| formula | symmetry | system | theory | result |
|---|---|---|---|---|
| tetragonal Nb2Pd9Pt | P4/mmm | neutral palladium vacancy (site 3 of 4), 24-atom cell | PBEsol | density of states N(E) averaged over approximately E_F ± 0.4 eV 0.538 states/eV per atom |
| cubic Br6Cs2MgSr | Fm-3m | lanthanum substituting for strontium, 25% La | r2SCAN+D3(BJ) | total spin moment m_s of the cell 0.979 μ_B; highest spin magnetic moment among all atomic sites 0.448 μ_B |